First-principles data

Crystal; Space group; Case; Method; Remark; Formation energy [eV]
In2Ga3AlAs6; P2; neutral In vacancy, supercell size: 24 atoms, reference: pure elements; WC; doubtful: it includes the strain energy of another functional's geometry; 3.08
In4S2Se3Te; -; neutral Te antisite on the S site (site 1 of 2) in a sheet, supercell size: 20 atoms, reference: pure elements; PBEsol+D3(BJ); doubtful: it includes the strain energy of another functional's geometry; 0.82
TiCu2Sb; P4/mmm; neutral Ti vacancy, 32-atom cell, from the pure elements; r2SCAN+D3(BJ)-ATM; -; 1.53
Ga7P6As; R3; neutral P vacancy (site 2 of 2), supercell size: 28 atoms, reference: pure elements; GGA-PBEsol; -; 3.51
AlB3N4; P-43m; neutral B vacancy, supercell size: 32 atoms, reference: pure elements; HSE06 hybrid DFT; -; 7.44
Li2SrAsH; Cmcm; neutral H vacancy, supercell size: 40 atoms, reference: pure elements; SevenNet-l3i5 (machine-learned potential); -; 0.64
YNi2Ga; P63/mmc; neutral Ni vacancy, 32-atom cell, from the pure elements; HSE06 hybrid DFT; doubtful: it includes the strain energy of another functional's geometry; 0.98
La2Au3ZnGa4; P-4m2; neutral interstitial H, supercell size: 30 atoms, reference: pure elements; r2SCAN meta-GGA; -; -0.03
ZnIn2S4; -; neutral Zn vacancy in a sheet, 28-atom cell, from the pure elements; MACE-MPA-0 (machine-learned potential); -; 3.50
GaAl3As4; I-42m; neutral Al vacancy (site 2 of 2), supercell size: 32 atoms, reference: pure elements; WC; doubtful: it includes the strain energy of another functional's geometry; 3.81
Ru6IrAg; P4/mmm; neutral interstitial O, supercell size: 32 atoms, reference: pure elements; HSE06 hybrid DFT; doubtful: it includes the strain energy of another functional's geometry; -0.24
Zr2O; P312; neutral Zr vacancy (site 1 of 2), 36-atom cell, Zr-rich; vdW-DF3-opt1; doubtful: it includes the strain energy of another functional's geometry; 2.63
Ru2CuZn9; P4/mmm; neutral Ru antisite on the Zn site (site 3 of 4), supercell size: 48 atoms, reference: pure elements; GGA-PBEsol; -; 1.35
Zr5TaC2N4; P-6m2; neutral N vacancy (6-fold site), 48-atom cell, from the pure elements; r2SCAN+D3(BJ); -; 3.55
TaAl2; Pnma; neutral interstitial O, 24-atom supercell, Ta-rich conditions; HSE06 hybrid DFT; doubtful: it includes the strain energy of another functional's geometry; -1.95
FeTa2S6; C2/m; neutral S vacancy (site 2 of 3), supercell size: 27 atoms, reference: pure elements; r2SCAN meta-GGA; doubtful: it includes the strain energy of another functional's geometry; 2.04
Cd2HgS3; P63mc; neutral S-on-Hg antisite, 36-atom cell, from the pure elements; vdW-DF-cx; doubtful: it includes the strain energy of another functional's geometry; 2.02
PdZrMoSe6; Cm; neutral Se vacancy (site 4 of 6), 27-atom cell, from the pure elements; PET-MAD-S 1.6 (machine-learned potential); doubtful: it includes the strain energy of another functional's geometry; 0.82
Mg2HgZn5S8; P3m1; neutral S vacancy (site 8 of 8), 64-atom cell, from the pure elements; vdW-DF; doubtful: it includes the strain energy of another functional's geometry; 3.81
Zr5Pb3Sb; P63/mcm; neutral Pb antisite on the Zr site (8-fold site), supercell size: 36 atoms, reference: pure elements; GGA-PBEsol; -; 2.32
HfZrSe2Te2; P-3m1; neutral Hf antisite on the Zr site, supercell size: 48 atoms, reference: pure elements; r2SCAN+rVV10; doubtful: it includes the strain energy of another functional's geometry; 0.15
InGa2Al4N7; R3m; neutral Al vacancy (site 3 of 4), supercell size: 42 atoms, reference: pure elements; GGA-PBEsol; -; 8.88
SnGe2SSe2; P3m1; neutral Se antisite on the Sn site (next to 3 S and 3 Se), supercell size: 36 atoms, reference: pure elements; r2SCAN meta-GGA; -; 0.65
TiMo; Pmmn; neutral Ti antisite on the Mo site (8-fold site), 32-atom supercell, Ti-rich conditions; GGA-PBEsol; -; 0.27